short-circuited MoSi2(110)/wurtzite GaN(0001)/MoSi2(110) capacitor, 8 cation planes thick, tetragonal MoSi2 strained to fit the film, single domain, at the interface that the polarization points toward; r2SCAN+rVV10 (remark: not checked against measurements; the electrode is strained by up to 5.8%; an electrode reconstructed; an interface reacted; the film reconstructed here); areal density of contacts from the film's N to the electrode's Si 2.5 per nm²; shortest length of contacts from the film's N to the electrode's Si 1.77 Å; mean length of contacts from the film's N to the electrode's Si 1.78 Å; areal density of contacts from the film's Ga to the electrode's Si 5.1 per nm²; shortest length of contacts from the film's Ga to the electrode's Si 2.51 Å; mean length of contacts from the film's Ga to the electrode's Si 2.58 Å